Calculations on VNi2Ga [Fm-3m] with r2SCAN yield a calculated band gap of 0.00 eV.
Calculations on tetragonal CoMn₈ [I4/mmm] with HSE06 (remark: not the ground state; doubtful) yield a calculated band gap of 0.00 eV.
With CAM-B3LYP, we obtain for cubic Rb₂LiSbCl₆ [Fm3̄m] (at the lattice parameters of Rb₂LiAlCl₆) a calculated band gap of 6.43 eV.
Calculations on Na2SnGeCl6 [R3] with GLLB-SC yield a calculated band gap of 5.83 eV.
Calculations on hexagonal Ba₃As₂Sb [P6̄2m] with HSE06 yield a calculated band gap of 0.78 eV.
With HISS, we obtain for SrZnInGe2 [Imm2] a calculated band gap of 0.00 eV.
With PBEsol, we obtain for monoclinic NaZrO₃ [C2/m] a calculated band gap of 3.20 eV.
Calculations on orthorhombic Pt₂CdZn [Pmmm] with HSE06 yield a calculated band gap of 0.00 eV.
With AM05+SOC, we obtain for tetragonal Nb₂VSi₂ [P4/mbm] a calculated band gap of 0.00 eV.
With TASK, we obtain for InGaAl3N5 [R3m] (+1.5% biaxial strain in the (0001) plane) a calculated band gap of 2.36 eV.
Calculations on tetragonal Mg₂LaZn₂ [I4/mmm] with LDA yield a calculated band gap of 0.00 eV.
With HSE06, we obtain for trigonal Ba₂CdO₃ [P3̄m1] a calculated band gap of 3.03 eV.